* orthorhombic TiZr3Ni4 (Pmmm, #47): PET-OMat-S (machine-learned potential) E_form -0.35 eV atom⁻¹